CH3Cl adsorbed on Al/Cu-terminated θ-CuAl2(101) / detailed balance with unit sticking on rev-vdW-DF2 (remark: this method missed its lab check on binding energies) / common logarithm of the desorption rate coefficient k_des in s⁻¹ at 200 °C: 11.8 / common logarithm of the desorption rate coefficient k_des in s⁻¹ at 300 °C: 12.2 / common logarithm of the desorption rate coefficient k_des in s⁻¹ at 400 °C: 12.4
amorphous 2:1:1 indium-gallium-zinc oxide, Ga atom (with a share of the trapped electrons; neighbours O at 1.89, 1.94 and 2.01 Å; nearest metal Zn at 2.47 Å; 1.8 Å from the defect) at an O vacancy holding one H (charge -1; as H on metal; the missing O was bonded to 1 In, 1 Ga and 1 Zn; nearest metals Zn at 1.5 Å, Ga at 1.8 Å, In at 2.0 Å, Ga at 2.7 Å and Zn at 3.5 Å) / DFT (r2SCAN) (remark: such values missed their lab check; a learned potential made the glass; the structure isn't a minimum in HSE06; it may ionize in a larger cell; metals trap two of the electrons, and in HSE06 such forms are almost never as stable as charge +1) / ⁷¹Ga quadrupole coupling C_Q (eQV_zz/h): -25.1 MHz / electric-field-gradient (EFG) asymmetry η: 0.31
shorted thin-film capacitor of wurtzite-structured Al0.86Sc0.14N(0001) with N-terminated TaN(111) as top and bottom electrodes, monodomain ordered-alloy ferroelectric (zigzag minority-cation chains) 8 cation layers thick, B1 TaN constrained to its in-plane lattice, abrupt interfaces / LDA on r2SCAN+rVV10 geometries (remark: the same calculation in r2SCAN+rVV10 missed its lab check; an electrode reconstructed; includes any change in the interface's bonding) / ΔΦB for electrons (P away from electrode − P toward electrode): 0.08 eV
bare NiSi(010), in the setting Pnma, whose b is the shortest axis, Si atom (bonded to 3 H and N, and to 2 Ni of the surface) of intact adsorbed SiH3(NEt2), coverage 0.89 per nm² / RPBE ΔSCF on r2SCAN+rVV10 geometries (remark: its lab check passed, but had no case like this; the thin slab distorts; the surface is metastable, as it has a lower form) / Si 2p3/2 core-level binding energy relative to EF (calibrated against one experimental peak): 100.99 eV / Si 2p3/2 CLS relative to the substrate component: 1.32 eV
the gas-phase abstraction Cu(iPr-amd) + Cl → Cu(CH3CH(CH3)NC(CH2)NCH(CH3)CH3) + HCl, iPr-amd: N,N'-diisopropylacetamidinate / r2SCAN-D4//ωB97X-D3(BJ) (remark: the same calculation in ωB97M-V missed its lab check on activation energies; the saddle lies below the separated products; a lower saddle may exist) / doublet TS enthalpy relative to isolated reactants (T = 298 K): -66.1 kJ/mol
amorphous Ga-Zn-O with Ga:Zn = 5:1, O atom (bonded to 2 Ga and 1 Zn; 3.76 Å from the defect) at interstitial H (charge -1; as a hydroxyl; nearest metals Ga at 2.4 Å, Ga at 2.6 Å, Zn at 2.6 Å, Ga at 2.7 Å and Zn at 2.9 Å) / DFT (r2SCAN) (remark: not checked against measurements; a learned potential made the glass; metals trap two of the electrons; includes a lasting rearrangement of the glass; without the cell's charged background, about 0.2 eV higher per unit of positive charge; with the core hole its sign may differ) / initial-state O 1s core-level binding energy shift relative to the O average in the defect-free film: -0.17 eV / initial-state oxygen 1s core-electron binding energy minus that of the same atom without the defect: -0.01 eV
zinc-blende GaAs in F-43m, Ga on As's site next to Si on As's site, charge +1, spin 1, about Cs symmetry, nucleus: Si with 4 Ga at 2.36 to 2.45 Å, part of the defect, 4.05 Å from the atom with the most spin / hybrid DFT (HSE06) (remark: the ground state is unsure) / atomic spin population (Voronoi partitioning): -0.001 electrons
amorphous Ga-Zn-O with Ga:Zn = 1:2, O atom (neighbours Zn at 1.93 Å (which has 4 O), Ga at 2.00 Å (5 O), Zn at 2.01 Å (4 O), Zn at 2.04 Å (5 O)), pristine structure from quench run 5, 1 eV line broadening, absolute energy scale set by the measured peak of ZnO / r2SCAN with half a core hole (remark: not checked against measurements; a learned potential made the glass) / peak absorption cross section at the oxygen K edge (1st peak out of 4): 0.92 Mb / O K-edge absorption cross section at the 2nd of 4 peaks: 0.83 Mb / O K-edge absorption cross section at the 3rd of 4 peaks: 0.99 Mb / σ_abs at the 4th of 4 O K-edge maxima: 0.42 Mb
amorphous In-Ga-O with In:Ga = 2:1, O atom (bonded to 3 In and 1 Ga; 2.55 Å from the defect) at interstitial H (charge +1; as a hydroxyl; nearest metals In at 2.5 Å, In at 2.5 Å, In at 2.8 Å, In at 3.0 Å and In at 3.1 Å) / LAK on r2SCAN geometries (remark: such values missed their lab check; a learned potential made the glass) / NQCC C_Q for ¹⁷O: 3.08 MHz
aqueous [Ga(C6H15NO3)(H2O)5]³⁺, octahedral, singlet, ligand bound by 1 alcohol O, protonated at alcohol O ×2 and amine N; ligand, in any protonation state: triethanolamine / B3LYP-D4/C-PCM with 12 explicit outer waters / average Ga–O_alc distance: 1.891 angstrom / average gallium–water bond length: 2.028 angstrom / number of solute–outer water hydrogen bonds with the solute as donor: 10 / number of hydrogen bonds donated to the solute by outer-shell water molecules: 5
BN in F-43m, Si on B's site next to Si on B's site, charge 0, atom: N with 2 B at 1.48 Å and 2 Si at 1.74 Å, 1.7 Å from the defect / r2SCAN ΔSCF (remark: such values missed their lab check) / N 1s XPS chemical shift relative to the defect-free host: -0.94 eV / initial-state N 1s binding-energy shift with respect to the pristine crystal: -0.72 eV / final-state relaxation contribution to the N 1s BE shift from the perfect-lattice value: -0.22 eV
β-Ga2O3 in C2/m, Hf on the Ga site next to a vacant Ga site, 4-fold O-coordinated Ga site (mean distance 1.84 Å) and 4-fold O-coordinated Ga site (mean distance 1.84 Å), total magnetic moment 2 μB for q = 0 and 1 μB for q = -1 / DFT (r2SCAN) (remark: it has rearranged away from the named sites; one charge is never the lowest (negative U); the host also self-traps holes; such energies were too low in their lab check) / vertical photoionization energy for hole emission from charge state 0: 1.86 eV
layered hexagonal (held flat) GaN with In on 16.7% of the cation sites, clamped to the wurtzite phase's (0001) plane at +3% biaxial strain, one quasi-random Ga40In8N48 cell / HSE06 on r2SCAN+rVV10 geometries (remark: not checked against measurements) / valence-band edge referenced to that of the wurtzite film, with anion-site alignment: 0.22 eV / lowest unoccupied eigenvalue with the wurtzite film's set to zero (anion alignment): 0.29 eV
N substituting for O near the a-Al2O3/a-InGaZnO4 interface, 1.4 Å into the amorphous Al2O3 from interface 2, at a site bonded to 3 Al, Fermi level at the VBM of amorphous InGaZnO4, against N2 molecules and O2 molecules / HISS (remark: one site in one model; not checked against measurements) / formation energy of the +1 charge state: 4.51 eV / formation energy of the 0 charge state: 5.55 eV / formation energy of the -1 charge state: 8.44 eV
N substituting for O near the a-HfO2/a-SiO2 interface, interface 1, depth 1.3 Å into a-HfO2, 3 hafnium neighbors / hybrid DFT (HSE06) (remark: one site in one model; a metastable level; includes a wider rearrangement of the stack; an unsure charge correction; this method missed its lab check) / defect level (+3/+2) above EV of a-HfO2: 1.27 eV / (+3/+2) charge transition level below the CBM of amorphous HfO2: 4.29 eV / defect level (+3/+2) above EV of a-SiO2: 2.08 eV / (+3/+2) charge transition level below the CBM of amorphous SiO2: 5.39 eV
α-cristobalite SiO2(101) with 4.9 single silanols per nm², band of the symmetric Si-Cl stretch of Cl bonded to Si (one mode per cell) at the reacting site after the step O-H* + Si(nPr)Cl3 → O-SiCl3* + C3H8, 1.6 nm² cell / rev-vdW-DF2 (remark: such values missed their lab check in r2SCAN+rVV10; the product may have lower forms; less sure, as it couples to atoms that were held) / harm. freq.: 437 1/cm